With r2SCAN meta-GGA, we obtain for Ca4Cr3O10 (I4/mmm, No. 139) a computed lowest unoccupied minus highest occupied band energy on the Brillouin-zone sampling grid (can exceed the band gap, 0 if smaller than 0.1 eV) of 0.00 eV.

Calculations on FeNiO4Sr (Cm, No. 8) with PBE+U yield a computed lowest unoccupied minus highest occupied band energy on the Brillouin-zone sampling grid (can exceed the band gap, 0 if smaller than 0.1 eV) of 1.97 eV.

With DFT (PBE), we obtain for BiCo2Ho5 (I4/mcm, No. 140) (remark: 4f levels left out) a computed lowest unoccupied minus highest occupied band energy on the Brillouin-zone sampling grid (can exceed the band gap, 0 if smaller than 0.1 eV) of 0.00 eV.

Calculations on Cr2Ho2O7 (I4_1/a, No. 88) with r2SCAN meta-GGA (remark: 4f levels left out) yield a computed lowest unoccupied minus highest occupied band energy on the Brillouin-zone sampling grid (can exceed the band gap, 0 if smaller than 0.1 eV) of 0.00 eV.

Calculations on AlFeNb (Cm, No. 8) with DFT (PBE) yield a computed lowest unoccupied minus highest occupied band energy on the Brillouin-zone sampling grid (can exceed the band gap, 0 if smaller than 0.1 eV) of 0.00 eV.

With DFT (PBE), we obtain for Bi3SbVZr (Pnnm, No. 58) a computed lowest unoccupied minus highest occupied band energy on the Brillouin-zone sampling grid (can exceed the band gap, 0 if smaller than 0.1 eV) of 0.00 eV.

With r2SCAN meta-GGA, we obtain for La4O19V6 (C2, No. 5) a computed lowest unoccupied minus highest occupied band energy on the Brillouin-zone sampling grid (can exceed the band gap, 0 if smaller than 0.1 eV) of 0.00 eV.

Calculations on CrMn11Tb (Imm2, No. 44) with DFT (PBE) (remark: 4f levels left out) yield a computed lowest unoccupied minus highest occupied band energy on the Brillouin-zone sampling grid (can exceed the band gap, 0 if smaller than 0.1 eV) of 0.00 eV.

Calculations on Cr5MnO12 (C2, No. 5) with PBE+U yield a computed lowest unoccupied minus highest occupied band energy on the Brillouin-zone sampling grid (can exceed the band gap, 0 if smaller than 0.1 eV) of 0.45 eV.

With DFT (PBE), we obtain for ErFe10Mo2 (Immm, No. 71) (remark: 4f levels left out) a computed lowest unoccupied minus highest occupied band energy on the Brillouin-zone sampling grid (can exceed the band gap, 0 if smaller than 0.1 eV) of 0.00 eV.

With DFT (PBE), we obtain for NiSi2Tb3 (Pnma, No. 62) (remark: 4f levels left out) a computed lowest unoccupied minus highest occupied band energy on the Brillouin-zone sampling grid (can exceed the band gap, 0 if smaller than 0.1 eV) of 0.00 eV.

With PBE+U, we obtain for Be4Co4Eu (P4_2/nmc, No. 137) a computed lowest unoccupied minus highest occupied band energy on the Brillouin-zone sampling grid (can exceed the band gap, 0 if smaller than 0.1 eV) of 0.00 eV.